First-principles data

MACE-MPA-0 (machine-learned potential) predicts that CoGe2HfY (I-4m2) has a bulk modulus B of 105 GPa.
optB86b-vdW gives ordered Mg0.5Hg0.5PbAs2 (I-4) (+1% biaxial strain in the (001) plane, other dimensions held) a calculated energy gap of 0.00 eV.